Computed values

Formula & Symmetry & Case & Method & Remark & Result \\
\hline
Cu$_3$NiTeSe$_3$ & R3m & - & DFT-PBEsol & - & enthalpy of formation -0.10 eV atom⁻¹ \\
CoAg & P3m1 & (11-20) surface, 4.0 Å film & DFT-r2SCAN & - & electronic DOS in a window of about ±0.2 eV centered on the Fermi energy 0.471 states/eV per atom; largest local magnetic moment (spin contribution) 2.088 μB \\
Ta$_3$Mo$_8$ & C2/m & Hf atom occupying a Ta lattice site (site 2 of 2), site fraction 1/9 & DFT-r2SCAN & - & electronic DOS in a window of about ±0.4 eV centered on the Fermi energy 0.477 states/eV per atom \\
PtCu$_6$Zn & P$\bar{6}$m2 & Cd atom occupying a Cu lattice site (site 1 of 2), site fraction 1/18 & DFT-HSE06 & - & electronic DOS in a window of about ±0.4 eV centered on the Fermi energy 0.277 states/eV per atom \\
La2PAs & P4/mmm & - & DFT-r2SCAN & - & enthalpy of formation -1.84 eV atom⁻¹ \\
IrCo7Ni2 & C2/m & (100) surface, 6.2 Å film & HISS & doubtful: it includes the strain energy of another functional's geometry & E$_{surf}$ 2.13 J/m² \\
SrMg2Rh & Cmcm & - & DFT-HSE06 & - & computed VBM–CBM gap 0.00 eV \\
ZrNbCAs(11$\bar{2}$0) surface & P$\bar{3}$m1 & 6.7-Å-thick slab & DFT-r2SCAN & - & E$_{surf}$ 2.26 J/m² \\
Ti$_2$Co$_3$Al$_2$(11$\bar{2}$0) surface & R3m & 6.9-Å-thick slab & DFT-PBEsol & doubtful: the cells may differ in a second way, such as a distortion that only some of them made, so their differences needn't come from the stated change & workfunction 3.69 eV \\
RbCdCO$_3$F & P$\bar{6}$c2 & K atom occupying a Rb lattice site, site fraction 1/6 & DFT-r2SCAN & - & substitutional energy -0.02 eV \\
Lu$_3$TaO$_7$ & C222$_1$ & Ti atom occupying a Lu lattice site (7-fold site), site fraction 1/12 & DFT-PBEsol & - & total spin moment m$_s$ of the cell 1 μB; largest local magnetic moment (spin contribution) 0.413 μB \\
PdAgSn2 & P-3m1 & (10-10) surface, 10.8 Å film & HSE03 & - & workfunction 4.24 eV \\